Calculated properties

formula; symmetry; system; theory; remark; result
Cs₂NbCl₄Br₂; #139; -; vdW-DF-cx; -; atomic volume 30 A^3/atom
NiSeS(001); #198; 8.5 Å thick film; r²SCAN+rVV10; -; computed band-gap energy 0.0 eV
Hf-Ti-Ga compound HfTi₂Ga₂; #127; Hg_{Ga}, 6.25% Hg substitution; PBEsol; doubtful: the cells may differ in a second way, such as a distortion that only some of them made, so their differences needn't come from the stated change; mean density of states in a window of roughly ±0.4 eV centred on EF 1.015 states/eV per atom
NpO2F2; R-3m; -; HISS; -; computed band-gap energy 5.4 eV
InAl₃AsSb₃; #8; -; HSE06; -; "computed smallest direct gap 0.987 eV; direction-averaged hole mass mh (harmonic mean) 0.183 m₀"
TaNb2MoC2; P3m1; Si substituting for C (next to 6 Nb), 1 in 8; rev-vdW-DF2; -; mean density of states in a window of roughly ±0.4 eV centred on EF 0.436 states/eV per atom
ZnBr₂ (zinc(II) bromide); #122; Ga_{Zn}, substitution level 1/10; PBEsol; -; "net μ_spin per cell 1 μ_B; maximum spin magnetic moment on a single atom 0.258 μ_B"
SrPt₂SnAs (strontium platinum tin arsenide); #11; -; PBEsol; -; mean density of states in a window of roughly ±0.2 eV centred on EF 0.461 states/eV per atom